GLLB-SC predicts that galena (PbS) in Fm-3m (+1.5% uniaxial strain along [001], other dimensions held) has a calculated lowest direct band-gap energy E_dir of 1.026 eV. Experimentally, unstrained PbS (rocksalt, Fm-3m) has a smallest direct gap of 0.41 eV (300 K).